Simulation summary

Task: estimate the scalar-relativistic r2SCAN result for the Cl–Au pair (neutral atoms, isolated) (energetically most favorable electronic state identified).
Answer: E(HOMO) at a distance of 1.3 Å -6.15 eV, E(HOMO) at a distance of 1.4 Å -6.14 eV, E(HOMO) at a distance of 1.5 Å -6.20 eV, E(HOMO) at a distance of 1.6 Å -6.31 eV, E(HOMO) at a distance of 1.8 Å -6.58 eV and E(HOMO) at a distance of 2 Å -6.81 eV

Task: estimate the r2SCAN + defect scattering theory result for off-center substitutional Zr at the Al site in tetragonal CuAl2 [I4/mcm] (remark: not checked against measurements; a host atom left its site as it relaxed).
Answer: isotropic average of the dilute-limit defect resistivity per at.% 12.3 μΩ cm per at.%, dρ_0,a/dc (c → 0) 12.9 μΩ cm per at.% and c-axis residual resistivity per atomic percent in the dilute limit 11.1 μΩ cm per at.%